Q: What does BEEF-vdW give for YLu2Sc3Pd6 in Immm?
A: The density of states N(E) averaged over approximately EF ± 0.4 eV is 0.698 states/eV per atom.

Q: What does DFT (PBEsol) give for the Ta-Fe compound Ta5Fe in Cmmm (spins alternating (110) planes)?
A: The density of states N(E) averaged over approximately EF ± 0.4 eV is 0.939 states/eV per atom, the highest spin moment of any atom is 0.388 μB and the total energy with respect to the ferromagnetically initialised solution is -8.92 meV per Fe atom.

Q: What does DFT (r2SCAN) give for the Al-Hf-Rh compound Al3HfRh8 in P3m1?
A: The density of states N(E) averaged over approximately EF ± 0.4 eV is 0.794 states/eV per atom.

Task: estimate the DFT (PBEsol) result for PbSi5Ge6 in P3m1.
Answer: density of states N(E) averaged over approximately EF ± 0.4 eV 0.171 states/eV per atom

Q: What does SG4 give for NbCrMo2C2N2 in P-3m1 (+3% uniaxial strain along [11-20])?
A: The density of states N(E) averaged over approximately EF ± 0.4 eV is 0.427 states/eV per atom.

Task: estimate the hybrid DFT (HSE06) result for HfTi3CN2 in P1.
Answer: density of states N(E) averaged over approximately EF ± 0.4 eV 0.253 states/eV per atom

Task: estimate the r²SCAN-L result for the Nb-Co-Zn compound Nb2Co3Zn2 in R-3m (spins ferromagnetic).
Answer: density of states N(E) averaged over approximately EF ± 0.4 eV 0.533 states/eV per atom, spin polarisation near the Fermi level 9.26 % and highest spin moment of any atom 1.221 μB

Q: What does DFT (r2SCAN) give for the tungsten titanium oxide WTiO4 in I4_1md (+0.8% biaxial strain in the (001) plane) (remark: doubtful: the average over energy may be far from the value at the Fermi level itself, and can even change the other way)?
A: The density of states N(E) averaged over approximately EF ± 0.4 eV is 0.503 states/eV per atom.

Task: estimate the r²SCAN+SOC result for Cu3AgPb2Te6 in P1.
Answer: density of states N(E) averaged over approximately EF ± 0.4 eV 0.465 states/eV per atom

Task: estimate the rev-vdW-DF2 result for PtNb2S6 in P-1 (P-1 order).
Answer: density of states N(E) averaged over approximately EF ± 0.4 eV 0.398 states/eV per atom

Q: What does DFT (r2SCAN) give for Ti5SSe9 in P3m1?
A: The density of states N(E) averaged over approximately EF ± 0.4 eV is 0.305 states/eV per atom.

Task: estimate the vdW-DF2 result for C10H6Cl2AgI4N2 in P-1 (on the lattice of C10H6Cl2CuI4N2).
Answer: density of states N(E) averaged over approximately EF ± 0.4 eV 0.116 states/eV per atom

Q: What does HISS give for the Fe-Sn-Pb compound FeSnPb in Ima2 (no spin)?
A: The density of states N(E) averaged over approximately EF ± 0.4 eV is 0.265 states/eV per atom and the total energy with respect to the ferromagnetically initialised solution is 2326 meV per Fe atom.

Q: What does DFT (PBEsol) give for Ru4PtNi in Cm (Cm order with 38% unlike pairs)?
A: The density of states N(E) averaged over approximately EF ± 0.4 eV is 1.179 states/eV per atom and the energy difference ΔE with respect to the Amm2 ordered configuration is 9.322 meV per atom.

Q: What does DFT (PBEsol) give for the Fe-Pt-Zn compound Fe2Pt5Zn in I4/mmm (spins ferromagnetic)?
A: The density of states N(E) averaged over approximately EF ± 0.4 eV is 0.764 states/eV per atom, the spin polarisation near the Fermi level is -7.03 % and the highest spin moment of any atom is 2.887 μB.

Q: What does HSE06+D3(BJ) give for the rhenium niobium tungsten selenide ReNb2WSe8 in Pmm2 (remark: doubtful: the cells may be in different spin or electronic states, so their differences needn't come from the stated change)?
A: The density of states N(E) averaged over approximately EF ± 0.4 eV is 0.195 states/eV per atom.

Q: What does HSEsol give for Pb2CdSnTe4 in Cccm?
A: The density of states N(E) averaged over approximately EF ± 0.4 eV is 0.046 states/eV per atom.

Q: What does DFT (PBEsol) give for the indium manganese tin sulfide In2MnSn2S6 in C2/m?
A: The density of states N(E) averaged over approximately EF ± 0.4 eV is 0.264 states/eV per atom, the spin polarisation near the Fermi level is 1.04 % and the highest spin moment of any atom is 4.090 μB.

Q: What does DFT (LDA) give for Zr3HfSe2Te6 in P2/m?
A: The density of states N(E) averaged over approximately EF ± 0.4 eV is 0.287 states/eV per atom.

Q: What does DFT (LDA) give for gallium in R-3m (-0.75% biaxial strain in the (0001) plane)?
A: The density of states N(E) averaged over approximately EF ± 0.4 eV is 0.269 states/eV per atom.

Task: estimate the HSEsol result for the Ta-W-Mo compound Ta5WMo6 in Immm.
Answer: density of states N(E) averaged over approximately EF ± 0.4 eV 0.495 states/eV per atom

Q: What does DFT (PBEsol) give for tungsten diboride in P6/mmm (on the lattice of MnB2)?
A: The density of states N(E) averaged over approximately EF ± 0.4 eV is 0.346 states/eV per atom.

Task: estimate the DFT (r2SCAN) result for PbTa6C3Ge4 in R3m.
Answer: density of states N(E) averaged over approximately EF ± 0.4 eV 0.664 states/eV per atom

Task: estimate the r²SCAN+SOC result for the titanium chromium boride TiCrB4 in P6/mmm.
Answer: density of states N(E) averaged over approximately EF ± 0.4 eV 0.441 states/eV per atom